| Formula | Space group | System | Method | Remark | Result |
|---|---|---|---|---|---|
| AlNi | #221 | Sn diffusing by the vacancy mechanism, substitutional on the Al site, paired with V_Al | RPBE on r²SCAN geometries | the same calculation in r2SCAN missed its lab check; an upper bound | activation energy of diffusion at a fixed vacancy concentration 1.46 eV |
| baddeleyite-type HfO₂ | - | B interstitial (Bᵢ), charge -2, spin 1/2, about C1 symmetry, nucleus: B with 1 O at 1.48 Å and 5 Hf at 2.26 to 2.83 Å, part of the defect and with the most spin | PBEsol on HSE06 geometries | this charge is never the stable one | isotropic ¹¹B hyperfine coupling constant 26.7 MHz; ¹¹B anisotropic hyperfine constant b (A∥ = a + 2b) 24.3 MHz; ¹¹B quadrupolar coupling constant C_Q -2.23 MHz; net spin within the atom's Voronoi cell 0.403 electrons |
| methylated amorphous SiO2 (a model of SiOCH), with 2.8 Si-CH3 and 1.4 OH per nm² | - | reaction [C5H8O2]H* + RuO4 → [C5H8O2]ORuO2(OH)* at a full inhibitor layer of pivalic acid (bound by tBuCOOH + OH* → C5H9O2* + H2O; 0.7 per nm²), 1.45 nm² cell, gas at 10 Pa | transition-state theory on HSE06-D3(BJ)//r²SCAN+rVV10 | not checked against measurements; one patch of a glass that a learned potential made; the slab may have a lower form; with estimated vibrations | Arrhenius activation energy referenced to the adsorbed state at 250 °C 1.08 eV; log10 of the rate constant from the adsorbed state in s⁻¹ at 250 °C 1.2; log10 k_r (reverse reaction, k_r in s⁻¹) at 250 °C -10.9; log10 of the fraction of impinging molecules that react at 250 °C -8.7 |
| a-InGaZnO (In:Ga:Zn = 1:3:6) | - | O atom (bonded to 1 In, 1 Ga and 1 Zn; 2.91 Å from the defect) at interstitial H (charge -1; as H on metal; nearest metals Ga at 1.6 Å, Zn at 2.0 Å, Zn at 2.1 Å, Zn at 3.2 Å and Zn at 3.3 Å) | r2SCAN meta-GGA | such values missed their lab check; a learned potential made the glass; usually not the lowest form at this charge | NQCC C_Q for ¹⁷O 6.38 MHz; asymmetry parameter η of the electric field gradient tensor 0.47 |
| ZnGaInO₄ | #10 | Ga vacancy (VGa), Ga and Zn ordered in rows, charge -2, spin 1/2, about Cs symmetry, nucleus: Zn with 4 O at 1.95 to 2.01 Å, 1.97 Å from the atom with the most spin, mean of 2 alike | PBEsol on HSE06 geometries | this charge is never the stable one; a lower, rearranged state exists; the state is in doubt; the sign means little, as η is near 1 | ⁶⁷Zn electric quadrupole coupling e²qQ/h 9.99 MHz |
| pseudomorphic Ni/Ta(110) | - | θ = 1 ML | r²SCAN+rVV10 | - | workfunction 4.12 eV; min. distance, first deposited layer to substrate tantalum atoms 2.45 Å; Bader charge per atom in the first layer -0.45 e; surface-layer spin moment per atom, magnitude, from Hirshfeld analysis 0.00 Bohr magnetons; first moment of the top layer's d-projected DOS relative to E_F -1.32 eV |
| CH₂NH* dissociation into CH₂* and NH* on the Al/Co-terminated CoAl(110) surface | - | - | rev-vdW-DF2 | not checked against measurements | reaction energy with each species adsorbed separately -0.12 eV |
| β-Si3N4(0001) with 6.0 NH2 and 6.0 NH per nm² | - | band of the symmetric N-H stretch of weakly hydrogen-bonded NH2 bonded to Si (the lower in wavenumber of 2 such; 2 modes per cell) at the reacting site after the step N-H* + MoCl5 → N-MoCl4* + HCl, 1.5 nm² cell | r²SCAN+rVV10 | such values missed their lab check in r2SCAN+rVV10; the product may have lower forms; rough for a hydrogen-bonded group | anharmonic vibrational frequency in the Morse approximation 3280 cm⁻¹ |
| gaseous Li(Me-amd) | - | name: (N,N'-dimethylacetamidinato)lithium | binary-encounter-Bethe (BEB) theory on Hartree-Fock orbitals with an ωB97M-V threshold | not checked against measurements | total EI cross section (50 eV) 15.9 Å²; total EI cross section (70 eV) 16.7 Å²; total EI cross section (100 eV) 16.3 Å²; total EI cross section (200 eV) 12.9 Å²; total EI cross section (500 eV) 7.53 Å²; total EI cross section (1000 eV) 4.56 Å² |
| InGaZnO₄ (space group R3m) doped with 1.4×10²¹ cm⁻³ W on 11.1% of the In sites | - | periodically doped crystal, Ga and Zn segregated by layer, neutral dopants in a C_s configuration, cell held at the pristine r2SCAN size and shape, no spin-orbit interaction | LAK on r²SCAN geometries | the same calculation in HSE06 missed its lab check; dopant states pin the Fermi level, so the carrier count is an estimate | height of the Fermi level above the valence band top 2.823 eV; absorption-edge blueshift 0.844 eV |
| gas-phase reaction InCl2I → InCl2 + I | - | - | a collision-limit estimate on CCSD(T)//PBE0-D3(BJ) | not checked against measurements | log10 of the upper limit to the high-pressure-limit rate constant (s⁻¹) at 200 °C -11.6; log10 of the upper limit to the high-pressure-limit rate constant (s⁻¹) at 300 °C -6.6; log10 of the upper limit to the high-pressure-limit rate constant (s⁻¹) at 400 °C -3.2 |
| missing O atom near the interface of amorphous Al₂O₃ with amorphous InGaZnO₄ | - | d = 1.6 Å from interface 2 into a-InGaZnO₄, first shell 2 In / 2 Zn | r2SCAN meta-GGA | one site in one model; one charge is only metastable; the glass itself may hold the carrier; includes a wider rearrangement of the stack; not converged with the cell's size; a lower structure may be missing; the same calculation in HSE06 missed its lab check | +2/+1 CTL referenced to the VBM of amorphous InGaZnO₄ 2.32 eV; +2/0 CTL referenced to the VBM of amorphous InGaZnO₄ 1.86 eV |
| a-InGaZnO (In:Ga:Zn = 3:2:1) | - | Ga atom (bonded to 5 O; 2.70 Å from the defect) at interstitial H (charge -1; as H on metal; nearest metals In at 1.7 Å, In at 2.0 Å, Ga at 2.6 Å, Ga at 2.7 Å and Ga at 3.5 Å) | LAK on r²SCAN geometries | such values missed their lab check; a learned potential made the glass; usually not the lowest form at this charge | ⁷¹Ga quadrupolar coupling constant C_Q -25.2 MHz |
| Al on Ta's site in a stack of monoclinic HfO₂(001) between TaC(001) electrodes | - | outermost electrode layer at interface 1, site coordinated by 5 C + 1 O, 7.5×10¹³ cm⁻² | DFT (PBEsol) | one site in one model; includes another atom's leaving its site | atoms-in-molecules (AIM) net charge on the aluminum atom 2.27 e |
| initially bare W(110), then modified (added O: 3.5 per nm²) | - | recoil ejection of O from the surface, kick along the outward normal to the O atom, which has 3 O-W bonds to the surface and is outermost, 0.85 nm² cell at 0 K | PBEsol on r²SCAN geometries | the same calculation in r2SCAN missed its lab check on differences between elements' cohesive energies | energy cost of removing a neutral oxygen atom with all atomic positions fixed 8.07 eV |
| hydroxylated β-Ga₂O₃(010) at a terminal OH coverage of 5.8 nm⁻² and a bridging OH coverage of 5.8 nm⁻² | - | surface O atom (bonded to 2 Ga, and to Ga of the adsorbate; 1.7 Å below the adsorbate-free surface's top heavy atom; one of 2 alike) beside the adsorbed product of the step (O)2GaEt* + H2O → (O)2Ga(OH)* + C2H6 (earlier: GaEt3 binds at O-H and loses Et as C2H6, then the grafted group loses Et as C2H6 to another O-H), surface concentration Γ = 0.73 nm⁻² | PBEsol ΔSCF on r²SCAN+rVV10 geometries | its lab check passed, but had no case like this; the product may have lower forms | O 1s BE (vs. E_vac of the adsorbate-free surface, one-point calibration to experiment) 535.74 eV; XPS chemical shift of O 1s from the substrate component -0.03 eV |
| a free-standing (111) film of 5 cation layers cut from monoclinic (P21/c) ZrO2 | - | with 3 H2O taken up on each face per 49 Å² cell | LDA on r²SCAN+rVV10 geometries | not checked against measurements; sensitive to the arrangement of H | absolute value of the vacuum-level discontinuity across the film 0.00 eV |
| eighth transition state in the aqueous cleavage of the Si-N bond of Si(OSiH3)(NH2)2-NHSiH3 (a cluster model of silicon oxynitride) by water (helped by H3PO4) | - | 3 further explicit waters, etchant at 1 mol/L, associative path; at this point: Si-N breaks | ωB97M-V/SMD//B3LYP-D4 | - | Si-N WBO (bond to leaving group) 0.19; q_IAO(central Si) 1.82 e; q_IAO(leaving N) -0.98 e |
| 3C-SiC | F-43m | N on C's site next to a vacancy of C, in its lowest form at each charge | r2SCAN meta-GGA | not checked against measurements | relaxation volume ΔV_rel of the 0 charge state -2.6 Å3; minimum dE_f/dε over defect orientations for biaxial tensile strain in the (001) plane, charge state 0 25 meV/%; max. slope of formation energy vs. (001) biaxial tensile strain across orientational variants of the defect, charge 0 61 meV/%; strain sensitivity of the defect formation energy under [110] uniaxial tensile stress, signed minimum over orientations (q = 0) -105 meV/%; rate of change of the formation energy with uniaxial-stress tensile strain along [110], q = 0, highest value over orientations 170 meV/% |
| Y₅Ge₃ | #193 | cell and coordinates from the r²SCAN meta-GGA | DFT (PBEsol) | - | mean Fermi velocity v_F 2.40 ×10⁵ m/s |
| ordered inverse spinel SnZn₂O₄ | #91 | Al substitutional on Zn (AlZn), 4a site, CN = 6 (O), d_avg = 2.13 Å | DD-RSH-CAM | - | distance between Al and its nearest neighbor O in the +1 charge state 1.90 Å; Δr(Al) from the lattice site, q = +1 0.06 Å |
| a-InZnO (In:Zn = 1:1) | - | O atom (of a hydroxyl; neighbours Zn at 1.97 Å (which has 4 O), Zn at 2.06 Å (4 O), Zn at 2.46 Å (5 O); H at 1.024 Å; 1.02 Å from the defect) at interstitial H (charge +1; as a hydroxyl; nearest metals Zn at 2.2 Å, Zn at 2.3 Å, In at 2.4 Å, Zn at 2.8 Å and In at 2.9 Å) | LAK on r²SCAN geometries | such values missed their lab check; a learned potential made the glass | NQCC C_Q for ¹⁷O 3.06 MHz; asymmetry parameter η of the electric field gradient tensor 0.82 |
| isolated neutral F–Ba atom pair | - | positive sign corresponds to δ+ on Ba, lowest electronic state obtained | scalar-relativistic r²SCAN | - | dipole moment at a separation of 1.1 Å -1.84 D; dipole moment at a separation of 1.2 Å -2.41 D; dipole moment at a separation of 1.3 Å -2.51 D; dipole moment at a separation of 1.4 Å -2.20 D; dipole moment at a separation of 1.5 Å -1.65 D; dipole moment at a separation of 1.6 Å -0.99 D |
| reaction MoCp(CO)2(NO)* → MoCp(CO)2* + NO* on Mo(321) | - | - | r²SCAN+rVV10//rev-vdW-DF2 | the same calculation in rev-vdW-DF2 missed its lab check; it probably has a faster way to split; only an estimate, as no saddle converged | E_a from the adsorbed reactant 0.64 eV; TS energy vs. gas-phase reactant -6.43 eV |
| (001)-oriented rock-salt MgO/BeO superlattice | - | 5 and 1 cation planes in turn, stress-free, space group P21, pseudocubic axes a ≤ b, single domain at 0 K and fixed strain | DFT (PBEsol) | not checked against measurements; functionals give different space groups; r2SCAN+rVV10 misses the rise in permittivity seen in real (Be,Mg)O films | average static dielectric constant 11.8; out-of-plane static relative permittivity 15.1; static κ along the a axis 10.1; total (electronic + ionic) dielectric constant along b 10.3; c-axis static dielectric constant 15.1 |
| the aqueous cleavage of the Si-N bond of Si(NHSiH3)2F-NHSiH3 (a cluster model of silicon nitride) by water (helped by NH4⁺) | - | 3 further explicit waters, etchant at 1 mol/L, associative path | ωB97M-V/SMD//B3LYP-D4 | this method missed its lab check | electronic energy of TS3 (2 H transfers) relative to the separated reactants 5.3 kJ mol⁻¹; IM4 adduct electronic energy relative to the sum of the isolated reactant energies -64.3 kJ mol⁻¹; E_el(INT5, adduct) − E_el(separated reactants) -64.5 kJ mol⁻¹; electronic energy ΔE of transition state 4 (Si–N bond rupture) referenced to the free reactants -47.6 kJ mol⁻¹; electronic energy of the exit-channel complex relative to the separated-reactant asymptote -90.5 kJ mol⁻¹ |
| lone O adatom on free-standing phosphorene-like (puckered) monolayer SnSe | - | - | r²SCAN+rVV10 | the same atoms are lower as another defect; a charge between them is left out, and may be lower; an unsure charge correction; such values missed their lab check | E(2+/0) - E_VBM -0.24 eV; E_CBM - E(2+/0) 1.63 eV; ε(+2/0) − E_vac -4.89 eV |
| a single Cu adatom on Cu(100) with Pd in a quarter of its top layer | - | - | transition-state theory on RPBE with r²SCAN+rVV10's prefactor | not checked against measurements; the added element's arrangement is assumed | single-path hopping rate in the most favorable direction at 25 °C 9100 s⁻¹; single-path hopping rate in the most favorable direction at 100 °C 490000 s⁻¹; single-path hopping rate in the most favorable direction at 250 °C 4.6e+07 s⁻¹; single-path hopping rate in the most favorable direction at 400 °C 5.7e+08 s⁻¹ |
| gaseous GeCl3(OH) | - | - | PBE0-D3(BJ) | - | smallest Ge-Cl interatomic distance, central atom to ligand 2.105 Å; r_max(Ge–Cl), central atom to ligand 2.121 Å; r(Ge-O) between the central atom and the ligand 1.742 Å; partial charge on the central Ge from IAO population analysis 1.21 e; net Bader charge on the Ge center 2.13 e |
| the aqueous cleavage of the Si-O bond of Si(CH2SiH3)(OH)2-OSiH3 (a cluster model of a low-k film or a silane's monolayer) by F⁻ | - | 3 further explicit waters, etchant at 1 mol/L, associative path | ωB97M-V/SMD//B3LYP-D4 | this method missed its lab check | Gibbs free energy barrier at 25 °C (largest rise from the reactants or any preceding minimum) 64.9 kJ mol⁻¹; log10 of the Eyring rate constant per bond (s⁻¹) at 25 °C and 1 M etchant 1.4; log_10 of the per-bond second-order Eyring rate constant (M⁻¹ s⁻¹) at 25 °C in the dilute limit 1.4 |
| clean Rh(111) | - | surface Rh atom (bonded to 9 Rh, and to 2 C of the adsorbate; 0.1 Å above the adsorbate-free surface's top heavy atom; one of 2 alike) beside intact adsorbed pyridine, surface concentration Γ = 1.01 nm⁻² | r²SCAN on r²SCAN+rVV10 geometries | - | initial-state Bader charge of Rh (no core hole) 0.06 e; final-state Bader charge of Rh, including the core-hole charge -0.06 e |
| a-AlOF | - | top Al atom (originally bonded to 4 F and 2 O) carrying 2 I (the surface has 2 F fewer), surface: rebuilt, cell area: 1.39 nm² | r²SCAN+rVV10 | a state may be metastable; one site of one small amorphous model | atoms-in-molecules (AIM) Bader charge of Al 2.54 e; summed ligand Bader charge -1.45 e; Δz(Al), outward positive -0.08 Å; bond length from the Al atom to its nearest bonded surface atom 1.82 Å; remaining back-bond count of the Al atom to the surface 4 |